Simulation summary

formula; symmetry; system; functional; result
SrBiO₂I; No. 63; +1% (010) biaxial strain; GGA-PBEsol; "longest I bond length in the first coordination shell 4.475 Å; strain perpendicular to the (010) plane -1.010 %"
CuBiBr₂I₂; No. 10; at 3 GPa; PBE+D3(BJ); "longest I bond length in the first coordination shell 3.025 Å; volume change -10.32 %"
CuInPI; No. 24; -; GGA-PBEsol; longest I bond length in the first coordination shell 3.002 Å
CaMgAsI; No. 25; -; GGA-PBEsol; longest I bond length in the first coordination shell 3.135 Å
SbI₃Cl₈; No. 2; -0.5% [100] uniaxial strain; PBE+D3(BJ); longest I bond length in the first coordination shell 2.917 Å
orthorhombic BaI2; Pnma; +4.5% biaxial strain in the (001) plane; GGA-PBE; "longest I bond length in the first coordination shell 3.748 Å; strain perpendicular to the (001) plane -3.373 %"